First-principles data

Compound	Space group	Case	Functional	Remark	Result
Sb₂SeTe₂	-	phosphorus incorporated on the selenium sublattice in a sheet, 1 out of 7	MS2	-	computed widest gap in the density of states around EF 0.858 eV; computed energy gap between occupied and unoccupied states 0.000 eV
Ga₃InPAs₃	Pm, monoclinic	sulfur incorporated on the arsenic sublattice (next to 2 Ga and 2 In), 1 out of 12	PBE+D3	-	computed widest gap in the density of states around EF 0.498 eV; computed energy gap between occupied and unoccupied states 0.000 eV
FeBi₂ScO₆	R3, rhombohedral	tin incorporated on the iron sublattice, 1 out of 4	HSE06 hybrid DFT	not the ground state	computed widest gap in the density of states around EF 2.773 eV; computed energy gap between occupied and unoccupied states 0.000 eV; net spin magnetization integrated over the cell 14 Bohr magnetons; largest local magnetic moment (spin contribution) 3.824 Bohr magnetons
AuNa₂KO₂	Pnnm, orthorhombic	-	GGA-PBE	-	computed widest gap in the density of states around EF 2.018 eV; computed energy gap between occupied and unoccupied states 2.018 eV